Q: What does vdW-DF-C09 give for PdAg (space group Pmma)?
A: The calculated E_g is 0.00 eV.

Q: What does SevenNet-0 (machine-learned potential) give for CdGe2O5 (space group C2/c)?
A: The average volume per atom is 11.9 A^3/atom.

Q: What does HSE06 give for trigonal Hf2SnZrSe8 (space group No. 156)?
A: The calculated E_g is 1.00 eV.

Q: What does optB88-vdW give for LuNbSe4 (space group C2/c)?
A: The D(E) averaged from about 0.4 eV below to about 0.4 eV above E_F is 0.134 states/eV per atom.